| Formula | System | Theory | Result |
|---|---|---|---|
| In ad-cluster of 6 atoms on Ir(111) | minimum-energy surface-parallel geometry | r2SCAN+rVV10 | shortest In-In bond length in the cluster 2.99 Å; shortest bond length to surface Ir 2.68 Å; cluster net charge from Bader analysis 2.45 e; cluster-projected net spin moment, Hirshfeld scheme 0.0 Bohr magnetons; E$_{adh}$ (vs. isolated cluster at its as-adsorbed geometry, positive if bound) 14.09 eV |
| a 4-atom In cluster on Ag(111) | lowest flat-lying form | r2SCAN+rVV10 | shortest In-In bond length in the cluster 3.03 Å; shortest bond length to surface Ag 2.80 Å; cluster net charge from Bader analysis 0.78 e; cluster-projected net spin moment, Hirshfeld scheme 0.0 Bohr magnetons; E$_{adh}$ (vs. isolated cluster at its as-adsorbed geometry, positive if bound) 5.80 eV |